Simulation summary

Task: estimate the DFT-HSE06 result for Cu3AgI4 in P-43m.
Answer: calculated band gap 2.54 eV

Task: estimate the DFT-r2SCAN result for the (10-10) face of CoFe3Sc2 in P63/mmc.
Answer: surface formation energy 1.90 J m-2

Task: estimate the r²SCAN+U+rVV10 result for WVO5 in C2/m.
Answer: B_0 143 GPa

Task: estimate the DFT-r2SCAN result for TiSi3C4 in R3m.
Answer: cell volume per atom 10.5 Å3/atom

Q: What does RPBE give for the (110) face of Tl4La3Na in Im-3m (remark: on the LaTl side of (110), next to La)?
A: The dissociation barrier of adsorbed N2 (RPBE) is 0.62 eV.

Q: What does r²SCAN+U give for CoNiLi2O4 in P-1?
A: The heat of formation is -1.60 eV per atom.

Q: What does DFT-r2SCAN give for the (110) face of MgLi8 in I4/mmm?
A: The vacuum work function is 3.27 eV.

Q: What does r²SCAN+rVV10 give for the (01-18) face of Hf3CaN4 in R-3m?
A: The surface formation energy is 1.69 J m-2.

Task: estimate the DFT-r2SCAN result for the (100) face of Mn4SiSe8 in F-43m.
Answer: vacuum work function 5.08 eV

Task: estimate the DFT-r2SCAN result for WGaLiTeO8 in P2.
Answer: shear modulus G 75 GPa and elastic modulus (E) 190 GPa

Q: What does DFT-r2SCAN give for the (111) face of cubic Laves phase Co2Nb?
A: The surface formation energy is 2.83 J m-2.

Q: What does r²SCAN+rVV10 give for Pd15EuSe32 in P1 (remark: the magnetic order is undecided)?
A: The net magnetization is 0.15 μ_B/atom.

Q: What does DFT-r2SCAN give for the (111) face of AcNdON in P4/mmm?
A: The surface formation energy is 1.03 J m-2.

Task: estimate the DFT-r2SCAN result for Ti7Nb2N9 in R-3m.
Answer: heat of formation -1.80 eV per atom

Task: estimate the DFT-r2SCAN result for Tl2MgO4 in Fd-3m.
Answer: shear modulus G 43 GPa and elastic modulus (E) 116 GPa

Task: estimate the DFT-r2SCAN result for the (23-1) surface of In14AlSb3As12 in P1.
Answer: surface formation energy 0.55 J m-2